Computed values

compound & symmetry & method & DOS within ~0.2 eV of E$_F$ [states/eV per atom] & average electron speed at the Fermi level [10⁵ m/s] \\
\hline
beta-Sn & I41/amd & LDA (VWN) & 0.509 & 12.28 \\